Calculated properties

Formula & Case & Functional & Remark & Minimum bond distance r_min(Zn–O) [Å] & Maximum bond distance r_max(Zn–O) [Å] \\
\hline
amorphous InGaZnO4 bearing 6.9 OH groups per square nanometer & surface Zn atom (bonded to 4 O; 2.5 Å below the adsorbate-free surface's top heavy atom) beside intact adsorbed InCl3, surface coverage 0.86 nm⁻² & r2SCAN+rVV10 & one small patch, and a learned potential made the glass; the surface is metastable, as it has a lower form; partly dissociated, with a bond stretched by over 18%; a bond of the surface opens & 1.89 & 2.04 \\
hydroxylated w-ZnO(0001) with a bridging OH coverage of 5.6 nm⁻² & surface Zn atom (bonded to 4 O; 1.2 Å below the adsorbate-free surface's top heavy atom; one of 3 alike) beside reacted AlMe2Cl (split into C2H6Al (on O) and Cl (on Zn)), surface coverage 0.92 nm⁻² & r2SCAN+rVV10 & the slab has an unscreened polarization field; other products may be lower & 1.99 & 2.12 \\